AM05 run on fluorite CaF2, biaxially strained by -1% in the (111) plane finished: conduction-band effective mass = 0.55 mₑ
PBE run on GeSi5N8 (Pm), -0.8% uniaxial strain along [100] finished: energy relative to the unstrained structure = 0.649 meV per atom, uniaxial stress (tension positive) = -2.235 GPa
HSE06@PBE run on MgAl2O4 (R3m) finished: computed Eg = 6.23 eV
LAK run on MgGeO3 (I4/mcm) finished: conduction-band effective mass = 0.32 mₑ
revTPSS run on ScTaMo2 (P2/m) finished: density of states N(E) averaged over approximately EF ± 0.2 eV = 0.945 states/eV per atom, Fermi-surface average of vF = 4.168 10⁵ m/s
PBE+D3(BJ) run on MoSeTe (P63mc), +1% biaxial strain in the (0001) plane finished: lowest q = 0 optical phonon frequency ν_opt (minus sign if imaginary) = 30.43 cm⁻¹
LDA run on NiCu2Zn (P4/mmm), +1.6% uniaxial strain along [110] finished: density of states N(E) averaged over approximately EF ± 0.2 eV = 0.261 states/eV per atom, Fermi-surface average of vF = 6.774 10⁵ m/s, energy relative to the unstrained structure = 1.705 meV per atom, uniaxial stress (tension positive) = 3.126 GPa
Stillinger-Weber (force field) run on WMoSe4, sheet (remark: without LO-TO splitting) finished: highest-frequency Γ mode without LO–TO splitting = 392 cm⁻¹
LDA run on A15 Cr3Ge, -2% [110] uniaxial strain finished: density of states N(E) averaged over approximately EF ± 0.2 eV = 0.733 states/eV per atom
PBE run on TiVO3 (R-3) (remark: not the ground state) finished: largest atomic spin magnetic moment = 1.431 Bohr magnetons
r2SCAN run on ZrWC2 (P-6m2) finished: ΔEf = -0.50 eV/atom
PET-OMAD-S (machine-learned potential) run on Y3Al2BN6 (P3m1) (remark: without LO-TO splitting) finished: highest-frequency Γ mode without LO–TO splitting = 1205 cm⁻¹
PBE run on W4S3Se5 (Cm), Cm ordering, 55% unlike pairs (remark: doubtful: it includes the strain energy of another functional's geometry) finished: ΔEf = -0.66 eV/atom
GFN1-xTB (tight binding) run on PbGe15 (P3m1) finished: C33 = 114.7 GPa, C44 = 24.58 GPa, Hill-averaged Poisson ratio = 0.319, polycrystalline longitudinal sound velocity = 4.355 km/s, vt (polycrystal) = 2.245 km/s, Debye characteristic temperature from elastic data = 255.0 K
PBE run on InGa2AlP4 (Pm), +2% strain along the [001] axis, no transverse cell relaxation finished: nearest-neighbor distance averaged over all atoms = 2.416 Å, shortest center-to-vertex distance in the Ga coordination polyhedron = 2.373 Å, longest center-to-vertex distance in the Ga coordination polyhedron = 2.453 Å
PBEsol+D3 run on In2GaAlSe6 (P-6m2) finished: lowest q = 0 optical phonon frequency ν_opt (minus sign if imaginary) = -123.2 cm⁻¹
r2SCAN run on fcc Pt finished: density of states N(E) averaged over approximately EF ± 0.2 eV = 1.771 states/eV per atom, Fermi-surface average of vF = 4.296 10⁵ m/s
PBEsol run on In5BP6 (Cm) finished: bulk modulus B = 75 GPa
r2SCAN+D3(BJ) run on PtPdTe2S2 (Pm) finished: ΔEf = -0.38 eV/atom
PBEsol run on GaAlAsSb (R3m) finished: cell volume per atom = 25.7 Å³/atom
PBE+D3(BJ) run on ZrSe2 (I4_1/amd) finished: ΔEf = -1.19 eV/atom
PBE run on rutile TiO2, biaxially strained by +2.25% in the (001) plane finished: lowest q = 0 optical phonon frequency ν_opt (minus sign if imaginary) = -139.1 cm⁻¹, mean electronic dielectric constant ε∞ = 7.771, directionally averaged long-wavelength refractive index = 2.788; vs measured: unstrained TiO2 (rutile, P42/mnm): electronic permittivity 7.33 (low temperature), refractive index 2.75 (visible light)
PBE run on NaLi2CuTiSe4 (P-42m), biaxially strained by -1% in the (001) plane finished: unit-cell edge length a = 6.228 Å, c-axis length = 5.780 Å, density = 3.438 g/cc, nearest-neighbor distance averaged over all atoms = 2.504 Å, shortest center-to-vertex distance in the Li coordination polyhedron = 2.608 Å, longest center-to-vertex distance in the Li coordination polyhedron = 2.608 Å
rev-vdW-DF2 run on ZrSiC2 (P3m1) (remark: doubtful) finished: conduction-band effective mass = 0.79 mₑ
PBEsol run on cubic PbTiO3 (Pm-3m), at 2.5 GPa finished: unit-cell edge length a = 3.902 Å, density = 8.473 g/cc, nearest-neighbor distance averaged over all atoms = 2.112 Å, shortest center-to-vertex distance in the O coordination polyhedron = 1.951 Å, longest center-to-vertex distance in the O coordination polyhedron = 1.951 Å, volume change = -1.252 %; vs measured: PbTiO3 (cubic perovskite, Pm-3m) at ambient pressure: a = 3.96 Å; PbTiO3 (tetragonal, P4mm) at ambient pressure: density 7.94 g/cm³ (calculated from crystal structure)
PBEsol run on Ga5ScN6 (P3m1) finished: conduction-band effective mass = 0.19 mₑ
GW (G0W0 from PBE) run on cubic WO3 finished: computed Eg = 0.85 eV; vs measured: WO3 (P21/c): band gap 2.8 eV (n-type)
HSEsol run on Sc2O2Se (I4/mmm), at a pressure of 6 GPa finished: computed smallest valence-to-conduction band gap at the same k-point = 3.188 eV
revTPSS run on MnSbO3 (R3m), ε_biax = -3% in the (0001) plane, all other strains zero (remark: doubtful) finished: density of states N(E) averaged over approximately EF ± 0.2 eV = 0.128 states/eV per atom, spin polarization near the Fermi level = 98.54 %
LDA run on Ga4Al3Sb7 (R3m) (remark: doubtful: it includes the strain energy of another functional's geometry) finished: ΔEf = -0.12 eV/atom
PBEsol run on AlTaP2Cl2 (P2/m) finished: cell volume per atom = 18.3 Å³/atom
PBE run on GaAl5N5P (P3m1) finished: ΔEf = -0.97 eV/atom